{"formula": "wurtzite OZn", "case": "Al interstitial defect (Alᵢ), defect charge of +3", "xc": "r²SCAN", "remark": "rough, as an atom is too loosely held to be harmonic; its structure depends on the supercell's size", "stretching force constant between Al and O (the nearest O) [eV/Å²]": 16.7, "stretching force constant between Al and O (the 2nd to 3rd nearest O) [eV/Å²]": 12.5, "stretching force constant between Al and O (the 4th nearest O) [eV/Å²]": 10.6, "stretching force constant between Al and Zn (the nearest Zn) [eV/Å²]": 4.6}